{"compound": "BeCd3S2Te2", "space_group": "R3m", "system": "(11-20) surface plane, 10.5 Å thick layer", "method": "HSE12", "electron affinity [eV]": 3.64}
{"compound": "Ag2Cr2TiSe6", "space_group": "P-31m", "system": "(10-11) surface plane, 8.3 Å thick layer", "method": "HSE06", "electron affinity [eV]": 4.98}